Calculated properties

crystal  symmetry  functional  remark  result
Zr2SiN3  P-3m1, no. 164  MACE-MPA-0 (machine-learned potential)  -  shear modulus (VRH average) 93.38 GPa; polycrystalline Young's modulus (Hill) 248.3 GPa; elastic stiffness constant C11 322.5 GPa; elastic stiffness constant C12 179.7 GPa; elastic stiffness constant C13 195.8 GPa; elastic stiffness constant C33 417.3 GPa
TiWPtAl  P4mm  SevenNet-l3i5 (machine-learned potential)  -  shear modulus (VRH average) 61.50 GPa; polycrystalline Young's modulus (Hill) 167.2 GPa; elastic stiffness constant C11 233.2 GPa; elastic stiffness constant C12 179.5 GPa; elastic stiffness constant C13 176.4 GPa; elastic stiffness constant C33 256.3 GPa
Ge4Te3Se  R3m, no. 160  r2SCAN  -  shear modulus (VRH average) 22.46 GPa; polycrystalline Young's modulus (Hill) 54.68 GPa; elastic stiffness constant C11 88.13 GPa; elastic stiffness constant C12 21.23 GPa; elastic stiffness constant C13 20.83 GPa
InBNP  P-6m2  PBE+D3  doubtful  shear modulus (VRH average) 25.81 GPa; polycrystalline Young's modulus (Hill) 68.26 GPa; elastic stiffness constant C11 295.2 GPa; elastic stiffness constant C12 171.5 GPa; elastic stiffness constant C13 1.26 GPa; elastic stiffness constant C33 23.20 GPa